Simulation summary

With rev-vdW-DF2//r2SCAN+rVV10, we obtain for the reaction SiH3(NiPr2) → SiH3* + NiPr2* (dissociative adsorption) on bare Ge(100), with buckled dimers (p(2×2)) (1.28 nm² cell) (remark: not checked against measurements) an adsorption energy before reaction (negative if bound) of -0.78 eV, a reaction energy (from the separated reactants to the product) of -0.75 eV and a reaction energy (from the separated reactants to the product, at the best site found) of -1.15 eV.

With DD-r2SCAN, we obtain for Pt at an interstitial site in corundum (Al2O3) (net spin 0 μB at charge +2 and 1 μB at charge +1) a transition level above valence band (+2/+1) of 4.77 eV and a transition level below conduction band (+2/+1) of 5.38 eV.

With optB88-vdW//rev-vdW-DF2, we obtain for Ta(CH3)(NH) adsorbed on N-terminated ε-TaN(10-11) (remark: the same calculation in rev-vdW-DF2 missed its lab check) a formation energy (against Ta(s), CH4(g), NH3(g) and H2(g)) of -1.27 eV.

With ωB97M-V//ωB97X-D3(BJ), we obtain for gaseous W(NH2)3Br2 a ground-state spin multiplicity of 2.

With r2SCAN, we obtain for an O atom (bonded to 2 In and 1 Ga; 3.90 Å from the defect) at interstitial H (charge -1; as a hydroxyl; nearest metals In at 2.6 Å, In at 2.7 Å, In at 2.8 Å, Zn at 3.2 Å and In at 3.2 Å) in amorphous In-Ga-Zn oxide (In:Ga:Zn = 4:1:1) (remark: such values missed their lab check; a learned potential made the glass; it may ionize in a larger cell; metals trap two of the electrons, and in HSE06 such forms are almost never as stable as charge +1) a quadrupole coupling C_Q of ¹⁷O of 5.45 MHz and a field-gradient asymmetry η of 0.39.

Calculations on an O atom (bonded to 3 Ga; 3.74 Å from the defect) at interstitial H (charge -1; as H on metal; nearest metals Ga at 1.6 Å, Ga at 2.7 Å, Ga at 3.2 Å, Ga at 3.2 Å and Zn at 3.4 Å) in amorphous GaZnO_x (Ga/Zn = 5/1) with r2SCAN (remark: not checked against measurements; a learned potential made the glass; usually not the lowest form at this charge; includes a lasting rearrangement of the glass; without the cell's charged background, about 0.2 eV higher per unit of positive charge; with the core hole its sign may differ) yield an initial-state O 1s binding-energy shift (relative to its element's mean in the defect-free film) of 0.69 eV and an initial-state O 1s binding-energy shift (relative to the same atom without the defect) of -0.11 eV.

Calculations on an O atom (bonded to 4 Zn; 3.83 Å from the defect) at interstitial H (charge +1; as a hydroxyl; nearest metals Ga at 2.4 Å, Zn at 2.4 Å, Zn at 2.5 Å, Zn at 2.9 Å and Zn at 3.0 Å) in amorphous GaZnO_x (Ga/Zn = 1/2) with HSE06 on r2SCAN geometries (remark: such values missed their lab check; a learned potential made the glass; includes a lasting rearrangement of the glass) yield a quadrupole coupling C_Q of ¹⁷O of 1.72 MHz.

Calculations on the wet-etch step in which aqueous NH2O⁻ cleaves SiH3-H at the Si-H bond (3 further explicit waters, etchant at 1 mol/L, associative path) with r2SCAN-D4/SMD//B3LYP-D4 (remark: this method missed its lab check) yield a Gibbs energy barrier at 25 °C (largest rise from the reactants or any minimum reached first) of 57.2 kJ/mol and a log10 of the Eyring rate per bond in s⁻¹ (25 °C, 1 mol/L of etchant) of 2.8.

Calculations on the (101) surface of Ti2N (space group P42/mnm) (anti-rutile-type structure, 15.5 Å slab, relaxed in the 1×1 cell, cut between atomic planes 1.05 Å apart, with Ti outermost on both sides, for the N atom 0.53 Å below the outermost atom) with r2SCAN (remark: r2SCAN probably overstates the clean faces' magnetism) yield an outward displacement from the bulk site of 0.04 Å, a lateral displacement from the bulk site of 0.08 Å, a Bader charge of -1.87 e, a shortest N-Ti distance of 2.009 Å and an atomic magnetic moment of 0.06 μB.

With HSE06, we obtain for a defect pair of a Ti-on-Al substitution and a Ca-on-Al substitution in wurtzite AlN (in its lowest form at each charge) (remark: not checked against measurements) a change in formation energy at a hydrostatic volume change of -1.5% (charge 0) of 293 meV, a change in formation energy at a hydrostatic volume change of +1.5% (charge 0) of -287 meV, a change in formation energy at -2% biaxial strain in the (001) plane (charge 0) of 712 meV, a change in formation energy at +2% biaxial strain in the (001) plane (charge 0) of -749 meV, a change in formation energy at -1% strain under uniaxial stress along [100] in the most favourable orientation (charge 0) of 121 meV and a change in formation energy at +1% strain under uniaxial stress along [100] in the most favourable orientation (charge 0) of -137 meV.

Calculations on the reaction O-H* + O-Cu(dmap)* → (O)2Cu* + Hdmap (later ligand exchange; following O-H* + Cu(dmap)2 → O-Cu(dmap)* + Hdmap; the grafted Cu is bonded to one O of the surface; dmap = 1-dimethylamino-2-propoxo) on non-crystalline SiO2 with 4.1 surface OH per nm² (1.45 nm² cell) with rev-vdW-DF2//r2SCAN+rVV10 (remark: not checked against measurements; may be largely strain; one patch of a glass that a learned potential made) yield a reaction energy (to the separated products) of 2.45 eV, a reaction energy (to the adsorbed products, before desorption) of -0.01 eV and a desorption energy of the gaseous product of 2.47 eV.

Calculations on the gas-phase conversion of SiCl(CH3)(NH2)2 to SiCl(NH2)3 via protonolysis by NH3 with release of CH4 with transition-state theory with Eckart tunneling on ωB97M-V//ωB97X-D3(BJ) (remark: this method missed its lab check on rates) yield a log10 of the reaction probability per collision (100 °C, high-pressure limit) of -27.2, a log10 of the reaction probability per collision (200 °C, high-pressure limit) of -22.8, a log10 of the reaction probability per collision (300 °C, high-pressure limit) of -19.9 and a log10 of the reaction probability per collision (400 °C, high-pressure limit) of -17.7.

Calculations on H elimination from adsorbed CH3OH to adsorbed CH3O on Si-terminated ZrSi2(021) (lattice axes c < a < b) with rev-vdW-DF2 (remark: not checked against measurements) yield a reaction energy (each species adsorbed separately) of -1.49 eV.

Calculations on non-polar orthorhombic (Pbcn) Hf0.5Zr0.5O2 (clamped to the polar phase's (101) plane at +2% biaxial strain, in its own lowest orientation, one quasi-random Hf16Zr16O64 cell) with HSE06 on r2SCAN+rVV10 geometries (remark: not checked against measurements) yield a calculated band gap of 6.41 eV.

Calculations on the reaction Si-H* + AlCl3 → Si-Cl* + AlHCl2 (ligand's swap with surface hydrogen) on Si(100)-(2×1) with a monolayer of hydrogen (one H on every dimerized Si) (1.18 nm² cell) with HSE06-D3(BJ)//r2SCAN+rVV10 with a ωB97M-V cluster correction (remark: not checked against measurements) yield an adsorption energy before reaction (negative if bound) of -0.83 eV, a reaction energy (from the separated reactants to the separated products) of 0.51 eV, a reaction energy (from the separated reactants to the adsorbed products, before desorption) of -0.45 eV and a desorption energy of the gaseous product of 0.96 eV.

Calculations on an ordered monolayer of the phosphonic acid C6H6F9O3P (R-PO(OH)2 → RPO3H* + H*, R = 1H,1H,2H,2H-perfluorohexyl, H* on a surface anion) on bare monoclinic ZrO2(-111) (2.25 molecules per nm², 1 per cell) with rev-vdW-DF2 (remark: this kind of calculation missed its lab check; such changes were mostly too negative; protons moved, so the layer isn't quite the equation's product) yield a change in work function on coating (the step in the vacuum level, with no band bending) of 0.18 eV.

With HSE06, we obtain for a Ni-on-Mg substitution in periclase (MgO) (charge +1, spin 1/2, about D4h symmetry, nucleus: Mg with 6 O at 2.07 to 2.31 Å, 4.25 Å from the atom with the most spin, mean of 4 alike) (remark: the isotropic part lacks core polarization) an isotropic ²⁵Mg hyperfine coupling a of -0.53 MHz and an axial ²⁵Mg hyperfine coupling b (A∥ = a + 2b) of -0.06 MHz.

Calculations on the gas-phase abstraction Sc(N(CH3)2)3 + OH → Sc(CH3NCH2)(N(CH3)2)2 + H2O with r2SCAN-D4//ωB97X-D3(BJ) (remark: the same calculation in ωB97M-V missed its lab check on activation energies; the saddle lies below the separated products) yield an activation enthalpy at 298 K (from separated reactants, doublet path) of -235.1 kJ/mol.

Calculations on a defect pair of a N-on-O substitution and a Li-on-Zn substitution in InGaZnO4 (space group No. 10) (with its cations ordered, on the O site with 2 Ga + 2 Zn neighbours at a mean 2.03 Å, net spin 1 μB at charge -1 and 0 μB at charge -2) with r2SCAN (remark: the pair isn't bound at some charges; one charge would lose its carrier to a band; such energies were too low in their lab check) yield a vertical photoionization energy (electron release from charge -2) of 1.19 eV and a vertical emission energy if radiative (hole capture at charge -2) of 0.60 eV.

With TASK on r2SCAN geometries, we obtain for Si3Ge:V (P-4m2, [V] = 7.5×10²⁰ cm⁻³, 2.08% of Si sites) (ordered alloy, periodic array of neutral dopants, site beside 2 Si and 2 Ge, at the undoped r2SCAN lattice, site symmetry mm2, no spin-orbit coupling) (remark: not checked against measurements; another form is close in energy, and other methods may prefer it; a negative gap means that bands overlap) a calculated gap between the doped cell's filled and empty bands (at the sampled k-points) of -0.057 eV.

Calculations on HF-induced Ti–O bond scission in TiF3-OSi(OH)3 (a cluster representing titanium silicate) in water (3 further explicit waters, etchant at 1 mol/L, a path on which the metal first binds the new group) with ωB97M-V/C-PCM//B3LYP-D4 (remark: this method missed its lab check; the change with temperature is unreliable; the metal has fewer neighbors than in many solids, so may react far more easily than its film; the metal may hold too few waters; ωB97M-V's barriers on metals are below measured ones; forms with a further bridge, which can be much lower, were left out) yield a log10 of the Eyring rate per bond in s⁻¹ (80 °C, 1 mol/L of etchant) of 5.8.

With r2SCAN-D4/SMD//B3LYP-D4, we obtain for Si–N bond cleavage by aqueous HF2⁻ in the silicon nitride cluster model Si(OH)3-NHSiH3 (6 further explicit waters, etchant at 1 mol/L, associative path) (remark: this method missed its lab check; the change with temperature is unreliable; ωB97M-V's Si-N barriers are far below those from measured etch rates) a log10 of the Eyring rate per bond in s⁻¹ (80 °C, 1 mol/L of etchant) of 4.4.

With optB88-vdW//rev-vdW-DF2, we obtain for SiH3CH3* → SiH2CH3* + H* on a NiSi(111) slab (Ni/Si-terminated) with a preadsorbed Cp coverage of 1.9 nm⁻² (1.54 nm² cell) (remark: the same calculation in rev-vdW-DF2 missed its lab check on clean surfaces' barriers) a reverse activation barrier from the separately adsorbed products of 1.59 eV.

With r2SCAN ΔSCF on r2SCAN+rVV10 geometries, we obtain for an N atom (bonded to C and W) of intact adsorbed W(NtBu)2(NMe2)2 on bare β-Si3N4 (0001) surface (coverage 0.67 per nm²) (remark: its lab check passed, but had no case like this; the surface is metastable, as it has a lower form; partly dissociated, with a bond stretched by over 18%) an initial-state part of the N 1s shift (relative to the substrate's own line) of 1.68 eV.